According to LDA, LaAl$_{3}$ (space group R$\bar{3}$m) (remark: doubtful: it includes the strain energy of another functional's geometry) has an energy relative to the P63/mmc structure of 57.61 meV/atom.
At the r²SCAN level, Hf$_{2}$N$_{2}$Se (space group P$\bar{3}$m1) shows an energy relative to the P63/mmc structure of 14.13 meV/atom.
At the LDA level, BN (space group P-6m2) shows an energy relative to the P63/mmc structure of -0.63 meV/atom.
According to GGA-PBEsol, Rh$_{3}$Sn (space group Pm$\bar{3}$m) has an energy relative to the P63/mmc structure of 23.85 meV/atom, a Poisson's ratio (Hill average) of 0.361, a longitudinal speed of sound in a polycrystal of 5.230 km/s, a transverse speed of sound in a polycrystal of 2.440 km/s and an elastic Debye temperature of 332.5 K.
According to RPA@r2SCAN, MgCN$_{2}$ (space group R$\bar{3}$m) has an energy relative to the P63/mmc structure of 6.35 meV/atom.
According to r²SCAN, delafossite AgAlO$_{2}$ (space group R$\bar{3}$m) has an energy relative to the P63/mmc structure of -0.02 meV/atom.
At the r²SCAN level, AuSn (space group P21/m) (remark: doubtful) shows an energy relative to the P63/mmc structure of 30.34 meV/atom.